DFT results

When tetragonal AlNbRhRu (space group P4mm) is calculated with PBEsol, the Θ_D (elastic) is 432.0 K.